{"compound": "Al₂SiO₅ on (0001)-oriented GaN", "system": "O atom (bonded to 1 Si at 1.66 Å and 1 Al at 1.70 Å with an angle of 148°; 3.3 Å from the defect's centre; 1.2 Å into the amorphous Al2SiO5 from the interface at the N face (000-1) of GaN) at an N dangling bond (backed by three Ga) with O in place of the N (charge 0; 1.2 Å into the GaN from the interface at the N face (000-1) of GaN) in a stack", "method": "HSE06 ΔSCF", "remark": "atoms' shifts narrowly missed their lab check; one small model of the interface", "O 1s binding energy shift relative to the average inside the defect-free amorphous Al₂SiO₅ [eV]": -0.89}
{"compound": "amorphous In-Zn-O with In:Zn = 5:1", "system": "O atom (of a hydroxyl; neighbours Zn at 2.02 Å (which has 4 O), In at 2.19 Å (5 O), In at 2.35 Å (6 O); H at 0.988 Å; 0.99 Å from the defect) at two interstitial H from a split H2 (charge 0; as one H on metal and a hydroxyl; the metals nearest to either H are In at 1.8 Å, Zn at 2.3 Å, In at 2.6 Å, In at 2.8 Å and In at 3.2 Å)", "method": "LAK ΔSCF on r²SCAN geometries", "remark": "a learned potential made the glass", "O 1s binding energy relative to the average for oxygen in the defect-free film [eV]": 1.16}
{"compound": "amorphous HfO₂ film on amorphous SiO₂", "system": "O atom (bonded to 2 Si at 1.71 to 1.72 Å and 1 Hf at 2.32 Å; 6.2 Å from the defect's centre; 1.4 Å into the amorphous SiO2 from the interface) at interstitial H (charge +1; 1.3 Å into the amorphous HfO2 from the interface) in a stack", "method": "r²SCAN ΔSCF on HSE06 geometries", "remark": "atoms' shifts narrowly missed their lab check; one small model of the interface; includes a wider rearrangement of the stack", "O 1s core-level shift relative to the same atom in the defect-free structure [eV]": 0.29}
{"compound": "α-cristobalite SiO2(101) with 2.4 OSiMe3 and 2.4 OH per nm²", "system": "O atom (in CH2O; bonded to C, and to Si of the surface; accepting an H bond from O) of reacted HCHO (turned into C2H5O (with CH3 from the slab, on Si)), coverage 0.61 per nm²", "method": "r²SCAN ΔSCF on r²SCAN+rVV10 geometries", "remark": "not checked against measurements; one of several forms of this termination; other products may be lower", "O 1s core-level shift (CLS) from the line of O bound to C in gas-phase HCHO [eV]": -2.27, "O 1s BE shift, initial-state part (reference: O bonded to C in gas-phase HCHO) [eV]": -0.41, "O 1s core-level shift minus its initial-state part, relative to O bonded to C in gas-phase HCHO [eV]": -1.86}